Calculated properties

compound & space group & case & functional & remark & formation energy [eV] \\
\hline
CaNbPd6 & P4/mmm & neutral Pd vacancy (next to 2 Ca, 2 Nb and 8 Pd), 32-atom cell, from the pure elements & r²SCAN & - & 1.87 \\
HfZr$_3$N & Pm$\bar{3}$m & neutral Hf vacancy defect (v$_{Hf}$), 40-atom cell, μ$_i$ = μ$_i$(pure element) & PBEsol & doubtful & 2.21 \\
Ta$_2$Ru$_3$ & I4/mmm & neutral Ta vacancy defect (v$_{Ta}$), 25-atom supercell, Ru-rich conditions & revTPSS & doubtful: it includes the strain energy of another functional's geometry & 3.01 \\
Hf$_3$P & Cmcm & neutral interstitial H (H$_{i}$), 24-atom supercell, Hf-rich conditions & r2SCAN+SOC & doubtful: it includes the strain energy of another functional's geometry & -0.52 \\
Y$_4$Bi$_3$ & I$\bar{4}$3d & neutral interstitial Bi (Bi$_{i}$), 28-atom supercell, Y-rich conditions & PET-OMat-S (machine-learned potential) & - & 4.23 \\
Zr3TiSb2As2 & P3m1 & neutral Ti-on-Sb antisite (next to 3 Ti and 3 Zr), 32-atom cell, from the pure elements & PET-MAD-S 1.6 (machine-learned potential) & - & 3.29 \\
Hf$_2$Nb$_2$TiC$_5$ & R3m & neutral Hf vacancy defect (v$_{Hf}$) (site 2 of 2), 40-atom cell, μ$_i$ = μ$_i$(pure element) & r2SCAN+SOC & doubtful: it includes the strain energy of another functional's geometry & 6.71 \\
cesium metazirconate & Cmcm & neutral O vacancy defect (v$_{O}$) (3-fold site), 36-atom cell, μ$_i$ = μ$_i$(pure element) & HSE06 & doubtful: it includes the strain energy of another functional's geometry & 5.65 \\
MgZnSiO$_4$ & Pmc2$_1$ & neutral Zn antisite on the Mg site (Zn$_{Mg}$), 28-atom cell, μ$_i$ = μ$_i$(pure element) & r2SCAN+D3(BJ) & - & 2.94 \\
Ca$_2$Pd$_3$Au & R$\bar{3}$m & neutral interstitial C (C$_{i}$), 24-atom cell, μ$_i$ = μ$_i$(pure element) & r²SCAN & - & 2.19 \\
Sr$_2$N$_2$Cl & C2/c & neutral Cl antisite on the N site (Cl$_{N}$), 30-atom cell, μ$_i$ = μ$_i$(pure element) & r2SCAN+D3(BJ)-ATM & - & 0.58 \\
Sr4PbO5 & I4 & neutral Sr-on-Pb antisite, 40-atom cell, from the pure elements & SevenNet-0+D3(BJ) (machine-learned potential) & - & -3.55 \\